Simulation summary

Task: estimate the r²SCAN result for ScHf2InC (P4/mmm).
Answer: nearest neighbours (Hf–C) 2.25 Å, nearest neighbours (Sc–C) 2.26 Å and nearest neighbours (Sc–In) 3.18 Å

Task: estimate the r²SCAN result for BiIn2TeO8 (Cmmm, orthorhombic).
Answer: nearest neighbours (Te–O) 1.94 Å, nearest neighbours (Bi–O) 2.13 Å and nearest neighbours (In–O) 2.14 Å